{"compound": "hydroxylated m-HfO₂(-111) (2.3 terminal OH nm⁻², 2.3 bridging OH nm⁻²)", "system": "reaction Co(CO)3(NO) → Co(CO)2(NO)* + CO (neutral ligand's displacement), A = 1.31 nm² per surface cell", "method": "r²SCAN+rVV10", "TS distance between the Co and O atoms that become bonded [Å]": 2.10, "TS bond length of the Co–C bond that is cleaved [Å]": 2.50, "lower bound on the TS imaginary frequency [cm⁻¹]": 127}